First-principles data

At the HSE06-D3(BJ)//r²SCAN+rVV10 level, the etch reaction CuCl2(s) + 2 NMe3(g) → CuCl2(NMe3)2(g) of bulk CuCl2 (C2/m) (remark: only r2SCAN+rVV10 has a lab check's verdict) shows a ΔE_rxn per atom removed (overall reaction) of -0.25 eV. At the HSE06-D3(BJ)//r²SCAN+rVV10 level, the etch reaction InF3(s) + 2 H2(g) → InH2F(g) + 2 HF(g) of bulk solid InF3 (R-3c) (remark: only r2SCAN+rVV10 has a lab check's verdict) shows a ΔE_rxn per atom removed (overall reaction) of 3.56 eV. According to HSE06-D3(BJ)//r²SCAN+rVV10, the etch reaction AlF3(s) + 2 CH3CN(g) → AlF3(CH3CN)2(g) of bulk solid AlF3 (R-3c) (remark: only r2SCAN+rVV10 has a lab check's verdict) has a ΔE_rxn per atom removed (overall reaction) of 1.30 eV. At the r²SCAN+rVV10 level, the reaction Hf* + 4 Cl* + 2 NH3(g) → Hf vacancy + HfCl4(NH3)2(g) at a top Hf atom (originally bonded to 4 O and 3 Cl) on chlorinated m-HfO2(-111) with 9.2 Cl/nm² (simulation cell with a 1.31 nm² cross-section parallel to the surface) (remark: not checked against measurements; includes the strain of a crowded layer; may include a rearrangement of the surface) shows a ΔE_rxn per atom removed (overall reaction) of -0.55 eV.